Calculated properties

crystal	symmetry	theory	⟨d⟩ from the Sc site to its 4 NNs [angstrom]
ScGa2Al3N6	Cm, monoclinic	PBE	2.066